Simulation summary

A 2D sheet of HfPtSe$_3$Te (Pm, no. 6) (N = 2 layers) was studied in r2SCAN+D3(BJ), where its mean distance to the nearest neighbour equals 2.571 Å, its height between the outermost atoms equals 9.573 Å and its mean spacing of the layers equals 6.186 Å. Within r²SCAN, a 2D sheet of BiSbO$_2$Br$_2$ is found to have a mean distance to the nearest neighbour of 2.529 Å, a height between the outermost atoms of 5.756 Å, a lattice constant a of 5.438 Å, a lattice constant b of 5.457 Å, a mean distance from Bi to its 4 nearest neighbours of 2.391 Å and a mean distance from Sb to its 4 nearest neighbours of 2.191 Å. Within GGA-PBE, a ZrTiNbN$_3$(010) slab (Imm2, no. 44) (thickness t = 4.4 Å) is found to have a mean distance to the nearest neighbour of 2.158 Å, a distance between the film's outermost nuclei of 2.578 Å and a shortest distance between two atoms of 2.151 Å. a WMn$_2$Sn(110) slab (Fm$\bar{3}$m, no. 225) (thickness t = 8.6 Å) was studied in GGA-PBE (remark: doubtful), where its mean distance to the nearest neighbour equals 2.489 Å, its distance between the film's outermost nuclei equals 7.329 Å and its shortest distance between two atoms equals 2.433 Å. A 2D sheet of PAsO$_4$ (Pnma, no. 62) (N = 2 layers) was studied in r2SCAN+D3(BJ), where its mean distance to the nearest neighbour equals 1.575 Å, its height between the outermost atoms equals 9.249 Å and its mean spacing of the layers equals 4.131 Å. Within GGA-PBE, an InGaSe$_3$(11$\bar{2}$0) slab (R3c, no. 161) (thickness t = 13.6 Å) is found to have a mean distance to the nearest neighbour of 2.458 Å, a distance between the film's outermost nuclei of 13.76 Å and a shortest distance between two atoms of 2.361 Å. Within GGA-PBE, a MnP-type CrP(001) slab (Pnma, no. 62) (thickness t = 8.9 Å) (remark: doubtful) is found to have a mean distance to the nearest neighbour of 2.315 Å, a distance between the film's outermost nuclei of 8.292 Å and a shortest distance between two atoms of 2.298 Å. Within GGA-PBEsol, an InGaAlSb$_3$(100) slab (Imm2, no. 44) (thickness t = 6.6 Å) is found to have a mean distance to the nearest neighbour of 2.696 Å, a distance between the film's outermost nuclei of 5.113 Å and a shortest distance between two atoms of 2.652 Å. a rock-salt YS(001) slab (Fm$\bar{3}$m, no. 225) (thickness t = 16.6 Å) was studied in GGA-PBE, where its mean distance to the nearest neighbour equals 2.699 Å, its distance between the film's outermost nuclei equals 14.16 Å and its shortest distance between two atoms equals 2.602 Å. Within GGA-PBEsol, the (10-10) surface of hcp Co (P63/mmc) (10.6 Å film) is found to have a mean distance to the nearest neighbour of 2.413 Å, a distance between the film's outermost nuclei of 9.060 Å and a shortest distance between two atoms of 2.391 Å. an YSc$_2$InN$_4$(100) slab (I$\bar{4}$m2, no. 119) (thickness t = 6.9 Å) was studied in GGA-PBEsol, where its mean distance to the nearest neighbour equals 2.215 Å, its distance between the film's outermost nuclei equals 4.712 Å and its shortest distance between two atoms equals 2.152 Å. Within DFT-LDA, a K$_3$P(0001) slab (P6$_3$/mmc, no. 194) (thickness t = 14.6 Å) is found to have a mean distance to the nearest neighbour of 3.211 Å, a distance between the film's outermost nuclei of 13.07 Å and a shortest distance between two atoms of 3.165 Å. Within GGA-PBEsol, a GaCl$_2$(001) slab (Pnna, no. 52) (thickness t = 9.5 Å) is found to have a mean distance to the nearest neighbour of 2.302 Å, a distance between the film's outermost nuclei of 8.404 Å and a shortest distance between two atoms of 2.181 Å. Within GGA-PBE, the (010) surface of TiVSi4 (Amm2) (7.0 Å film) is found to have a mean distance to the nearest neighbour of 2.453 Å, a distance between the film's outermost nuclei of 5.657 Å and a shortest distance between two atoms of 2.376 Å. an In$_2$AlAs$_3$(100) slab (I$\bar{4}$m2, no. 119) (thickness t = 4.2 Å) was studied in GGA-PBEsol, where its mean distance to the nearest neighbour equals 2.506 Å, its distance between the film's outermost nuclei equals 2.820 Å and its shortest distance between two atoms equals 2.401 Å. Within GGA-PBE, a CV$_2$(010) slab (Pbcn, no. 60) (thickness t = 8.6 Å) is found to have a mean distance to the nearest neighbour of 1.974 Å, a distance between the film's outermost nuclei of 7.037 Å and a shortest distance between two atoms of 1.930 Å.